Calculated properties

α-cristobalite SiO$_2$(101) with a single-silanol density of 4.9 nm⁻², band of the antisymmetric deformation of CH3 bonded to Al (2 modes per cell) at the reacting site after the step O-SiMe3* + AlMe2(OiPr) → O-AlMe(OiPr)* + SiMe4 (earlier: SiMe3(NMe2) binds at O-H and loses NMe2 as HNMe2), A$_{cell}$ = 1.6 nm²
functional: PBEsol
remark: not checked against measurements; the product may have lower forms; rough, from few k-points
infrared intensity (per cell, summed over both in-plane directions): 1.8 km/mol

InGaZnO$_4$ (P2/m), nearest-neighbor V$_\text{In}$–Ga$_\text{Zn}$ pair, ordered-cation cell, In site, coordination number 6 (O), d$_{avg}$ = 2.19 Å, M = 2 μB (q = +2), M = 1 μB (q = +1)
functional: r²SCAN
remark: the same atoms are lower as another defect; one charge would lose its carrier to a band
mass-weighted displacement ΔQ between the charge states (+2/+1): 1.62 amu^½ Å
largest displacement of an atom between the charge states (+2/+1): 0.11 Å